First-principles data

- cubic V3P in No. 223, O_i^{0}, supercell of 32 atoms, under vanadium-rich conditions: HSE06 (remark: doubtful: it includes the strain energy of another functional's geometry) energy of formation -0.17 eV
- C15 CeNi2, Gd_Ce, 1 out of 8: r²SCAN DOS within ~0.4 eV of EF 1.852 states/eV per atom, spin polarization ratio near the Fermi energy 19.55 %, total spin moment ms of the cell 9.263 μB, largest single-site spin moment (m_max) 6.853 μB